Computed values

compound	space group	theory	enthalpy of formation [eV per atom]
Y₃Pd₂Au₃	P6̄2m	r2SCAN+rVV10	-0.90
Na₂HgF₆	Pnnm	DFT (r2SCAN)	-1.93